Calculated properties

Bi2AsS2 (C2/m) by r²SCAN+rVV10 shifted to the HSE06 gap => refractive index at 589 nm in a direction 6° from the a axis 4.03, RI at 589 nm (close to the ab-plane normal) 4.24, refractive index along the b axis at 589 nm 4.76